Simulation summary

hexagonal niobium disilicide (NbSi2) (P6_222, hexagonal), Li dopant on a Nb site (LiNb), element-rich limits at μi = μi(pure element) or where a vacancy formation energy reaches zero, other compounds neglected by RPBE on r2SCAN geometries (remark: not checked against measurements) => solution energy (Nb-rich, Li from bulk Li) 2.41 eV, solution energy (Si-rich, Li from bulk Li) 0.83 eV